Simulation summary

r2SCAN meta-GGA predicts that rhombohedral perovskite LaGaO3 has a root mean square atomic displacement (La, ∥ c, 298 K) of 0.075 Å, a √⟨u_⊥c²⟩ of La at 298 K of 0.070 Å, a root mean square atomic displacement (Ga, ∥ c, 298 K) of 0.058 Å, a √⟨u_⊥c²⟩ of Ga at 298 K of 0.058 Å, a root mean square atomic displacement (O, ∥ c, 298 K) of 0.096 Å and a √⟨u_⊥c²⟩ of O at 298 K of 0.084 Å.

r²SCAN+rVV10 gives dimer-phase Cs3Sb2I9 an average on-site IFC (Cs) of 11 N/m, an average on-site IFC (Sb) of 104 N/m and an average on-site IFC (I) of 40 N/m.